We ran r2SCAN+D3(BJ) on Hf2SnS5Te (#156) and found that its ΔH_f is -1.29 eV/atom.